Simulation summary

Formula  Space group  Functional  Equilibrium volume V_0 from ML force field relaxation only (no DFT relaxation) [Å3/atom]  MLFF formation energy E_form of the MLFF-optimised structure without DFT re-optimisation [eV atom⁻¹]  MLIP energy above competing phases (MLIP-relaxed structure, no DFT relaxation) [meV/atom]
Rh4AgAs12  Im-3  a learned potential, on a structure that the potential relaxed and DFT didn't  17.84  -0.408  64